Si-terminated (10-11) slab of hexagonal MoSi2 with adsorbed cyclic CH(SiI2)CHCHCHCH
functional: rev-vdW-DF2
remark: this method missed its lab check; the surface itself rearranges; some starts fell apart, so it may be short-lived
formation energy referenced to gas-phase HI, SiH4, CH4 and H2: 2.61 eV

Pt3Bi2S2 in I213, r2SCAN structure
functional: r2SCAN + Boltzmann transport with a constant mean free path
remark: this method missed its lab check; the bands' parts of the mean Hall coefficient nearly cancel, so unequal scattering could change even its sign
ordinary low-field Hall coefficient RH at 295 K (negative for electrons): 1.36 ×10⁻¹⁰ m³/C

amorphous InGaZnO4, O atom (of a hydroxyl; neighbours Zn at 2.03 Å (which has 4 O), In at 2.19 Å (5 O), Zn at 2.42 Å (5 O); H at 0.977 Å; 0.98 Å from the defect) at interstitial H (charge +1; as a hydroxyl; nearest metals Ga at 2.3 Å, Zn at 2.5 Å, Zn at 2.5 Å, In at 2.6 Å and Zn at 2.7 Å)
functional: LAK with a full core hole on r2SCAN geometries
remark: such values missed their lab check; a learned potential made the glass
O K-edge XANES onset shift (same atom, with defect minus without): 2.37 eV
O K-edge absorption centroid shift relative to the same atom without the defect: 0.79 eV

clean (-111) surface of monoclinic HfO2, ordered monolayer of the alcohol C8H18O (R-OH → RO* + H*, R = octyl, H* on a surface anion), surface density 2.29 molecules per nm², 1 in each cell
functional: optB88-vdW on rev-vdW-DF2 geometries
remark: this kind of calculation missed its lab check; such changes were mostly too negative
coating-induced vacuum level shift without band bending: -0.82 eV

amorphous phase of In-Ga-Zn-O with 10:1:1 cation stoichiometry, O atom (bonded to 2 In and 1 Ga at 1.92 to 2.13 Å), defect-free, melt-quenched sample 2
functional: r2SCAN
remark: such values missed their lab check; a learned potential made the glass
oxygen-17 quadrupolar coupling C_Q: 4.91 MHz
EFG asymmetry parameter η: 0.43

bare Si(001) slab with the (2×1) reconstruction, band of the antisymmetric Si-H stretch of SiH2 bonded to Si (mixed with the Si-H stretch of SiH2 bonded to Ge and Si; one mode per cell) at the reacting site after the step Si2H6(g) → Si2H5* + H* (at the two atoms of one dimer (bare Si and bare Ge)), cell area 2.4 nm²
functional: PBEsol
remark: not checked against measurements; the product may have lower forms
IR intensity per cell with the field normal to the surface: 18 km/mol

amorphous Ga2O3, Ga atom (neighbours O at 1.82, 1.86, 1.92, 1.99 and 2.21 Å; nearest metal Ga at 3.09 Å; 4.5 Å from the defect) at an O vacancy (charge +1; the missing O was bonded to 3 Ga; nearest metals Ga at 1.8 Å, Ga at 1.8 Å, Ga at 2.8 Å, Ga at 3.1 Å and Ga at 3.6 Å)
functional: r2SCAN
remark: a learned potential made the glass; this form is never the stable one in HSE06
local s spin magnetization inside the PAW sphere: 0.004 electrons
p-electron spin moment of the atom within its PAW sphere: 0.003 electrons
d-orbital spin population in the atom's PAW sphere: 0.001 electrons

amorphous SiO2 with a surface Si-CH3 density of 4.1 nm⁻², C atom (in C5H8O2; bonded to O and 3 C; C-O 1.42 Å, C-C 1.49 to 1.52 Å) of reacted acetylacetone (enol) (turned into C6H11O2 (with CH3 from the slab, on Si)), adsorbate coverage of 0.69 per nm²
functional: PBEsol ΔSCF on r2SCAN+rVV10 geometries
remark: not checked against measurements; one small patch, and a learned potential made the glass; other products may be lower
C 1s XPS chemical shift with respect to the C atom of gaseous acetylacetone that is bonded to O and 2 C and lies 1.31, 1.38 and 1.49 Å from its non-hydrogen neighbours: -1.45 eV